First-principles data

With DLPNO-CCSD(T)/CBS//B3LYP-D4 plus ωB97M-V/SMD solvation, we obtain for Si–Si bond cleavage in SiHF2-SiH3 (a cluster model of silicon) via acid hydrolysis with aqueous H3O⁺ (1 M etchant, 3 more waters treated explicitly, associative channel) (remark: this method missed its lab check; probably too high, as the hydronium must stay beside the bond) a Gibbs free energy barrier at 25 °C (largest rise from the reactants or any preceding minimum) of 164.9 kJ/mol and a log10(k_Eyring/s⁻¹) per bond at 25 °C with 1 mol/L etchant of -16.1.
Calculations on Si–Sn oxidation by HO2⁻(aq) in SiGeSn modeled as the SiF3-SnH3 cluster (3 further explicit waters, etchant at 1 mol/L, a third alternative to the lowest path found, multistep oxidation) with r2SCAN-D4/SMD//B3LYP-D4 (remark: this method missed its lab check; rough, as a constrained structure stands in for a saddle) yield a Gibbs free energy barrier at 25 °C (largest rise from the reactants or any preceding minimum) of 29.4 kJ/mol.
With r2SCAN-D4/SMD//B3LYP-D4, we obtain for aqueous Si-C bond scission in Si(OSiH3)(OH)2-CH3 (low-k OSG cluster model) by 2 HF (with 3 extra waters treated explicitly, 1 mol L⁻¹ preassembled etchant, via an associative path other than the lowest path identified) (remark: this method missed its lab check) a Gibbs free energy barrier at 25 °C (largest rise from the reactants or any preceding minimum) of 152.1 kJ/mol.
With ωB97M-V/SMD//B3LYP-D4, we obtain for H3PO4-mediated Ge–O cleavage of Ge(OH)3-OSiH3 in water (cluster model for the oxide of SiGe) (etchant at 1 mol/L, no additional explicit waters, associative path) (remark: this method missed its lab check) a Gibbs free energy barrier at 25 °C (largest rise from the reactants or any preceding minimum) of 44.2 kJ/mol, a log10(k_Eyring/s⁻¹) per bond at 25 °C with 1 mol/L etchant of 5.1 and a decimal logarithm of the second-order Eyring rate coefficient per bond in dm³ mol⁻¹ s⁻¹ at 25 °C and infinite dilution of 5.1.
Calculations on HF2⁻-mediated Ge–Si bond scission in the SiGe model cluster GeH2(SiH3)-SiH3 in water (with 6 extra water molecules treated explicitly, 1 mol L⁻¹ etchant, direct pathway involving no adduct) with ωB97M-V/C-PCM//B3LYP-D4 (remark: this method missed its lab check; ωB97M-V's barriers for Ge and SiGe are far above those from measured etch rates) yield a Gibbs free energy barrier at 25 °C (largest rise from the reactants or any preceding minimum) of 168.4 kJ/mol and a log10(k_Eyring/s⁻¹) per bond at 25 °C with 1 mol/L etchant of -16.7.
With PBE0-D3(BJ)/SMD//B3LYP-D4, we obtain for the cleavage of the Si–O bond in Si(CH2CH2CF3)(CH3)2-OSiH3 (a model cluster for a silylated oxide or low-k dielectric) by aqueous OH⁻ (1 M etchant, 3 more waters treated explicitly, associative channel) (remark: this method missed its lab check) a Gibbs free energy barrier at 25 °C (largest rise from the reactants or any preceding minimum) of 77.9 kJ/mol and a log10(k_Eyring/s⁻¹) per bond at 25 °C with 1 mol/L etchant of -0.9.
With r2SCAN-D4/SMD//B3LYP-D4, we obtain for the aqueous cleavage of the Si-Ge bond of Si(GeH3)(OH)F-GeH3 (a cluster model of SiGe) by OH⁻ (3 further explicit waters, etchant at 1 mol/L, associative path) (remark: this method missed its lab check; ωB97M-V's barriers for Ge and SiGe are far above those from measured etch rates) a Gibbs free energy barrier at 25 °C (largest rise from the reactants or any preceding minimum) of 39.5 kJ/mol and a log10(k_Eyring/s⁻¹) per bond at 25 °C with 1 mol/L etchant of 5.9.
With DLPNO-CCSD(T)/CBS//B3LYP-D4 plus ωB97M-V/SMD solvation, we obtain for the breaking of the Si-O bond of Si(OH)3-OH with H3PO4 as the aqueous etchant (associative alternative to the lowest reaction path identified, at 1 M etchant with 2 more explicit waters) (remark: this method missed its lab check) a Gibbs free energy barrier at 25 °C (largest rise from the reactants or any preceding minimum) of 61.7 kJ/mol.